Simulation summary

With HSE06-D3(BJ)//r2SCAN+rVV10, we obtain for the etch step (*Si)2SiF2 + HCl(g) → (*Si)SiClF2 + *SiH (HCl breaking the Si-Si back bond; once the site has reacted with 1 F2) on F-covered Si(111) with one adatom bound to each topmost Si (1.15 nm² cell) (remark: not checked against measurements; an adsorbed atom starts beneath the surface) an adsorption energy E$_{ads}$ before reaction (negative = exothermic) of -0.16 eV.